DFT results

Q: What does PBEsol give for an adatom of molybdenum on (321)-oriented b.c.c. molybdenum (ideal, unreconstructed surface) (remark: not checked against measurements)?
A: The ΔEf (bulk reference) is 0.63 eV.

Q: What does RPBE//rev-vdW-DF2 give for O atom adsorbed on the Ru(10-11) surface (remark: the same calculation in rev-vdW-DF2 missed its lab check)?
A: The E_f (vs. H₂O(g), H₂(g)) is -0.33 eV.

Q: What does HSE06 (relaxed in HSE06) give for the interstitial N₂ molecule in InGaZnO₄ (amorphous) (adjacent to a void, where the charge 0 state is an N₂ molecule with no metal bound to either N, Fermi energy at the conduction band edge, relative to gaseous N₂) (remark: a learned potential made the glass; not checked against measurements; without dispersion; one site in one model; includes a lasting rearrangement of the glass)?
A: The formation energy of the defect in the 0 charge state is 1.41 eV.

Q: What does RPBE//rev-vdW-DF2 give for CNC(CH2)NC adsorbed on Rh(111) precovered with 9.9 O per nm² (1.01 nm² cell) (remark: the same calculation in rev-vdW-DF2 missed its lab check on clean surfaces; the layer rearranges into a higher form than its reference, and a lower one may exist; the search may have missed a lower arrangement of the layer)?
A: The formation energy referenced to gas-phase CH₄, NH₃ and H₂ is 9.33 eV and the adsorption energy difference from the bare surface (positive if weaker) is 1.79 eV.